First-principles data

LiPd2ScTe2 [R-3m] | r²SCAN+rVV10 | enthalpy of formation: -0.92 eV atom⁻¹
CaCu2SiS4 [I-42m] | r²SCAN+rVV10 | enthalpy of formation: -1.00 eV atom⁻¹
Mg₅Zr₂Rh₃ [P4/mmm] | DFT (r2SCAN) | enthalpy of formation: -0.49 eV atom⁻¹
NaTaW3O12 [C2] | hybrid DFT (HSE06) | enthalpy of formation: -2.29 eV atom⁻¹
Sr2NiO4 [Pnma] | DFT (r2SCAN) | enthalpy of formation: -2.07 eV atom⁻¹
Sr₇BeMn₁₆F₄₈ [P31m] | hybrid DFT (HSE06) | enthalpy of formation: -3.23 eV atom⁻¹
Sm₄(HO₂)(SeO₃)₄(OH)₃·4H₂O [P1] | r²SCAN+rVV10 | enthalpy of formation: -1.71 eV atom⁻¹
K₃NaCu₄Se₄ [Pmm2] | optB86b-vdW | enthalpy of formation: -0.62 eV atom⁻¹
CuMg₃₀GaV₁₆O₇₂ [P3] | DFT (r2SCAN) | enthalpy of formation: -2.74 eV atom⁻¹
Ba₆Al₂O₉ [I4/m] | r²SCAN+rVV10 | enthalpy of formation: -3.09 eV atom⁻¹
Li₃Ta₈Ir₈Al₃Sn₅ [R3m] | DFT (r2SCAN) | enthalpy of formation: -0.67 eV atom⁻¹
hollandite BaTi₆O₁₂ [I4/m] | hybrid DFT (HSE06) | enthalpy of formation: -3.21 eV atom⁻¹
Zn4Be3H4Te5 [P1] | r²SCAN+rVV10 | enthalpy of formation: -0.34 eV atom⁻¹
Ni4GeAs [Pnma] | DFT (r2SCAN) | enthalpy of formation: -0.23 eV atom⁻¹
AgHg₂GaSe₄ [I4̄] | hybrid DFT (HSE06) | enthalpy of formation: -0.44 eV atom⁻¹
Pd₂Pt₄Au₃ [Immm] | DFT (r2SCAN) | enthalpy of formation: -0.03 eV atom⁻¹